Calculations on PtMoO4 in C2/c, No. 15 with r2SCAN yield a net spin moment of 0.00 μB/atom.

Calculations on CrVAs2O6 in P-31c with r2SCAN+rVV10 (remark: the magnetic order is undecided) yield a net spin moment of 0.00 μB/atom.

In experiments on FeAlO3 (orthorhombic, Pna21), the saturation moment per atom is 0.08 μB (powder, approximate, spontaneous magnetization per Fe). Calculations on FeAlO3 in R-3, No. 148 with r2SCAN+U yield a net spin moment of 0.00 μB/atom.

Calculations on VCl2·2H2O in C2/m, No. 12 with r2SCAN+rVV10 yield a net spin moment of 0.00 μB/atom.

Calculations on CuNb2S4 in Pmc21, No. 26 with r2SCAN+rVV10 yield a net spin moment of 0.00 μB/atom.

With r2SCAN, we obtain for BaCaBi in P63/mmc, No. 194 a net spin moment of 0.09 μB/atom.

With r2SCAN+U, we obtain for BaBeCoO4 in P63, No. 173 a net spin moment of 0.00 μB/atom.

Calculations on Cs2NaBiBr6 in Fm-3m with r2SCAN+rVV10 yield a net spin moment of 0.00 μB/atom.

Calculations on Th7Si3 in P63mc, No. 186 with r2SCAN yield a net spin moment of 0.00 μB/atom.

Calculations on MgCoAl2 in P42/mnm with PBE yield a net spin moment of 0.00 μB/atom.

With PBE, we obtain for Ti2VB2 in P4/mbm, No. 127 a net spin moment of 0.00 μB/atom.

Calculations on Na3TlInGa in Imm2 with r2SCAN yield a net spin moment of 0.00 μB/atom.

Calculations on Rb2Ti3F14 in P321, No. 150 with r2SCAN+U yield a net spin moment of 0.00 μB/atom.

Calculations on Tl2CuF4 in I4/mmm, No. 139 with r2SCAN+rVV10 (remark: the magnetic order is undecided) yield a net spin moment of 0.00 μB/atom.

With r2SCAN+U+rVV10, we obtain for SrLaFeO4 in I4mm a net spin moment of 0.00 μB/atom.

Calculations on Ag2VO4 in Cmcm, No. 63 with r2SCAN (remark: the magnetic order is undecided) yield a net spin moment of 0.00 μB/atom.

With LDA, we obtain for thallium tetrafluoroaluminate in C2/c, No. 15 a net spin moment of 0.00 μB/atom.

Calculations on Na2Ni3RuO8 in P-1, No. 2 with r2SCAN+U yield a net spin moment of 0.00 μB/atom.

Calculations on ordered EuI1.25Br0.75 in Pm, No. 6 with r2SCAN+rVV10 yield a net spin moment of 2.33 μB/atom.

Calculations on CuCo(SeO3)2 in P21/c, No. 14 with r2SCAN+U (remark: the magnetic order is undecided) yield a net spin moment of 0.20 μB/atom.

Calculations on Li5ZrN3 in R3m, No. 160 with r2SCAN yield a net spin moment of 0.00 μB/atom.

Calculations on Sr3VHO4 in Pmmm, No. 47 with r2SCANh yield a net spin moment of 0.00 μB/atom.

Calculations on HfSCl in Pmmn, No. 59 with HSE06+D3 yield a net spin moment of 0.00 μB/atom.

With r2SCAN, we obtain for Co3Ni4H3 in R3, No. 146 a net spin moment of 0.73 μB/atom.